{"formula": "Y₂Sc₂CSb₂", "sg": "I4/mmm", "case": "neutral antimony-on-yttrium antisite defect (SbY), 35-atom cell, from the pure elements", "xc": "SOGGA", "remark": "doubtful: it includes the strain energy of another functional's geometry", "energy of formation [eV]": 3.01}
{"formula": "K₂Ge₂F₄ICl", "sg": "Pm", "xc": "DFT (PBEsol)", "average Cl nearest-neighbor distance [Å]": 2.396, "average I nearest-neighbor distance [Å]": 2.936}
{"formula": "intermetallic HfZr₁₂Al₃", "sg": "P4/mmm", "case": "neutral aluminum vacancy defect (VAl) (site 2 of 2), 32-atom cell, from the pure elements", "xc": "vdW-DF3-opt2", "remark": "doubtful: it includes the strain energy of another functional's geometry", "energy of formation [eV]": 3.46}
{"formula": "Yb₂CN₂O₂", "sg": "P3̄m1", "case": "substitutional sulfur impurity at the nitrogen site (SN), 1 in 8", "xc": "DFT (r2SCAN)", "remark": "doubtful", "density of states within about 0.4 eV of the Fermi energy [states/eV per atom]": 3.130}
{"formula": "Sn2Ge4Te7", "sg": "R-3m", "case": "Si substituting for Ge (site 2 of 2), 1 in 16", "xc": "rVV10", "density of states within about 0.4 eV of the Fermi energy [states/eV per atom]": 0.475}
{"formula": "rubidium manganese oxide RbMnO₂", "sg": "P1̄", "case": "substitutional sulfur impurity at the oxygen site (SO) (site 4 of 6), 1 in 12", "xc": "DFT (r2SCAN)", "remark": "not the ground state", "total magnetization of the cell [Bohr magnetons]": 24, "largest atomic spin magnetic moment [Bohr magnetons]": 3.381}
{"formula": "tantalum niobium sulfide TaNb₃S₈", "sg": "R3m", "xc": "rev-vdW-DF2", "formation energy per atom [eV atom⁻¹]": -1.21}
{"formula": "SrSiAs2", "sg": "I-42d", "xc": "DFT (PBEsol)", "frequency of the lowest Γ-point optical mode (negative values denote imaginary frequencies) [cm⁻¹]": 68.70}